Calculated properties

crystal, symmetry, case, theory, theoretical band gap [eV]
Cu2SiSe3, Cc, -0.8% biaxial strain in the (010) plane, r2SCAN-L, 0.57